DFT results

When TiVO4 (space group C2/m) is calculated with HSE06, the magnetic moment is 0.17 Bohr magnetons per atom.
We ran rSCAN on C6H3I2NO3 (space group P-1) and found that its effective mass of electrons is 4.10 mₑ.
We ran PBEsol+DMFT on PtNi4 (space group I4/m) (+2.4% (001) biaxial strain) and found that its largest lasting magnetic moment of any d shell in the paramagnetic regime is 0.329 μB, its highest instantaneous on-site magnetic moment of the d electrons is 1.051 μB and its m*/m_band is 2.056.
We ran rVV10 on C2H8CdI2N4Se2 (space group P21/c) and found that its effective mass of electrons is 0.56 mₑ.
When Zr2IrCo (space group R-3m) is calculated with PBEsol, the atomic volume is 16.7 A^3/atom.
We ran PET-OMat-S (machine-learned potential) on BaCaFeN2 (space group C2/m) (remark: without LO-TO splitting) and found that its ω_max(Γ) is 629 cm⁻¹.
We ran SevenNet-0 (machine-learned potential) on Ca2VRh3 (space group R-3m) and found that its bulk modulus B is 113 GPa.
When Sr2IrInO6 (space group C2/m) (+1.5% (001) biaxial strain) is calculated with optB88-vdW, the DOS within ~0.2 eV of EF is 0.502 states/eV per atom, the degree of spin polarisation around EF is -78.18 % and the highest spin moment of any atom is 1.039 μB.
We ran HSE06 on Mn5Fe2Ni7 (space group P4/mmm) (+3.6% (001) biaxial strain) and found that its DOS within ~0.4 eV of EF is 0.160 states/eV per atom, its degree of spin polarisation around EF is 40.36 % and its highest spin moment of any atom is 4.043 μB.
When HfZr2TiO8 (space group C222) (-1.5% (010) biaxial strain) is calculated with GW (G₀W₀@r²SCAN), the calculated lowest direct band-gap energy E_dir is 5.184 eV.
When TiSeS4 (space group P2/m) (-1.2% (100) biaxial strain) is calculated with PET-OMAD-S+D3(BJ) (machine-learned potential), the atomic volume is 18.0 A^3/atom.
We ran r²SCAN+D4 on In3S4 (space group C2/m) and found that its DOS within ~0.2 eV of EF is 0.156 states/eV per atom.